r2SCAN meta-GGA gives C_N (site 5 of 6) in Zn₃Al₂Zr₃N₈ (#8) (1 in 16) a lattice constant a of 11.46 angstrom, a cell length b of 6.859 angstrom, a c-axis length of 5.266 angstrom, an average bond length at the dopant site (4 nearest neighbors) of 2.008 angstrom and a ΔV/V (per-atom volumes) of 0.628 %.
GGA-PBEsol predicts that neutral V_Cl in a sheet of CoCl₃ (32-atom cell) (remark: doubtful) has an ionisation energy of 6.0 eV.
HSE06 hybrid DFT gives MnP-type MoAs a bulk modulus B0 of 198 GPa.
GGA-PBEsol gives the (100) surface of Zr2VSi2 (P4/mbm) (9.9 Å film) a total magnetic moment per atom of 0.3 Bohr magnetons per atom.